First-principles data

| formula | space group | method | average net Bader charge per Ti atom [e] | average net Bader charge per Pt atom [e] |
|---|---|---|---|---|
| B19 TiPt | Pmma | r2SCAN meta-GGA | 1.48 | -1.48 |